Calculated properties

crystal	symmetry	case	functional	remark	result
glassy Si0.12Sb0.24S0.64	-	-	a learned potential	the network and its density may be an artifact of the potential	average coordination number 2.502
MoO(SO4)	P-1, no. 2	at 300 K	r2SCAN+U	-	grain-interior phonon thermal conductivity parallel to a at 100 nm grain size 3.8 W/mK; b-axis lattice thermal conductivity of a single 100 nm grain 3.6 W/mK; lattice thermal conductivity along the c axis within a single 100 nm grain 4.3 W/mK
K3PuO4(OH)2·2H2O	P21/c	at 300 K	r2SCAN	-	median phonon lifetime (heat-carrying modes) 4.6 ps
Sr3Ag	P4/mmm	-	r2SCAN	-	maximum ρλ over the transport axes 60.8 ×10⁻¹⁶ Ω m²
Ta2Au	Fmmm, no. 69	-	r2SCAN	-	EFG asymmetry parameter η at the Ta site 0.29; principal EFG component Vzz at the Au site -26.7 ×10²¹ V/m²; EFG asymmetry parameter η at the Au site 0.46
RuIrF6	P312, no. 149	-	r2SCAN	-	principal EFG component Vzz at the Ir site -1.09 ×10²¹ V/m²; EFG asymmetry parameter η at the Ir site 0.00
Y8AuAs3Te4	R-3m, no. 166	197Au Mössbauer spectrum	r2SCAN+rVV10	-	Au quadrupole splitting 0.55 mm/s; principal EFG component Vzz at the Au site 5.18 ×10²¹ V/m²; EFG asymmetry parameter η at the Au site 0.00
La2Au2Bi	P4/mbm, no. 127	-	r2SCAN+rVV10	-	Au NQCC (absolute value) 154 MHz; max. NQR freq. (Au) 87.4 MHz
RbCoIrCl6	C2, no. 5	-	r2SCAN+U+rVV10	-	principal EFG component Vzz at the Ir site 1.90 ×10²¹ V/m²; EFG asymmetry parameter η at the Ir site 0.01; Ir NQCC (absolute value) 37.5 MHz; max. NQR freq. (Ir) 18.8 MHz
VPd4Cu	Pmmm, no. 47	-	r2SCAN	-	antiferromagnetic-to-paramagnetic transition temperature 312 K; maximum magnon propagation speed 110 km s⁻¹
SrZr6O2F22	P63mc, no. 186	point defect Nb_Zr, site 6c at 0.17 0.83 0.38, in the growth that favours it most	r2SCAN with HSE06 band edges	The perfect crystal gains by a distortion that a defect or a carrier set off in another calculation, so it is probably unstable at 0 K, and these numbers are for the undistorted form	formation energy for EF in the middle of the band gap -0.26 eV
RbTl2VI6	R3, no. 146	-	r2SCAN+SOC	-	magnetocrystalline anisotropy K -0.17 MJ/m³; magneto-crystalline anisotropy energy E_MCA -0.44 meV per magnetic atom
Zn2TeS	Cm	-	r2SCAN	-	S rms displacement from equilibrium along a, ⟨u_a²⟩^(1/2), at 298 K 0.094 Å; rms vibrational amplitude of S in the b direction at 298 K 0.096 Å; root mean square atomic displacement (S, ∥ c, 298 K) 0.099 Å
Na3CeI6	C2	-	HSE06	-	theoretical lowest direct bandgap 4.33 eV
La3Ir2	P-3m1, no. 164	193Ir Mössbauer spectrum	r2SCAN	-	Ir quadrupole splitting -2.38 mm/s; principal EFG component Vzz at the Ir site -15.4 ×10²¹ V/m²; EFG asymmetry parameter η at the Ir site 0.00
La2MnZrS6	P21/c, no. 14	point defect Va_Zr^{×}, Zr-rich	r2SCAN	ends as Mn on Zr's site, 4.8 Å from a vacancy of Mn	total magnetic moment change ΔM 8 μ_B
Lu3ScO6	R-3	interstitial Sc, in the growth that favours it most	r2SCAN with HSE06 band edges	-	formation energy at the VBM for charge state +1 -1.29 eV
Ni5CoSe8	F-43m, no. 216	-	r2SCAN	-	TC 572 K; magnetic transition temperature from mean-field theory (MFT) 655 K; Weiss temperature θW 655 K; energy span of the magnon dispersion 244 meV
Ce2NiIr	P21/m, no. 11	193Ir Mössbauer spectrum	r2SCAN	-	Ir quadrupole splitting -4.58 mm/s; principal EFG component Vzz at the Ir site -26.8 ×10²¹ V/m²; EFG asymmetry parameter η at the Ir site 0.82
SrAu2O4	I41/a, no. 88	-	r2SCAN	-	Au NQCC (absolute value) 150 MHz; max. NQR freq. (Au) 79.7 MHz
CaLa7Mn8O24	P4/mmm, no. 123	-	r2SCAN+U	-	NN Mn–O separation 1.96 Å; NN Ca–O separation 2.40 Å; NN La–O separation 2.43 Å
ZrPt2Au	I-4m2, no. 119	197Au Mössbauer spectrum	r2SCAN	-	Au quadrupole splitting -0.01 mm/s
CaCu5-type lanthanum pentanickel	-	-	r2SCAN+SOC	-	magnetocrystalline anisotropy K 0.021 MJ/m³; magneto-crystalline anisotropy energy E_MCA 0.0022 meV per magnetic atom
Mg2In8Sn	P4/mmm, no. 123	-	r2SCAN	-	hull distance 60 meV atom⁻¹